Formula & Symmetry & Method & Enthalpy of formation [eV/atom] \\
\hline
Rb2Cu3(SeO3)4 & P-1 & r2SCAN+U & -1.13 \\
YMoFe & R-3m & r²SCAN & 0.10 \\